Simulation summary

SrAg5 in #216, under 0.5 GPa pressure by HSE (remark: doubtful) -> DOS within ~0.2 eV of EF 0.399 states/eV per atom
VMo in Cmm2 by mBEEF -> DOS within ~0.2 eV of EF 0.830 states/eV per atom
WTiGe2 in #187 by LDA -> DOS within ~0.2 eV of EF 0.504 states/eV per atom, ⟨vF⟩ 4.357 10⁵ m/s
Ta3MoSi2C2 in #156, fixed Ta3MoGa2C2 cell by rev-vdW-DF2 -> DOS within ~0.2 eV of EF 0.524 states/eV per atom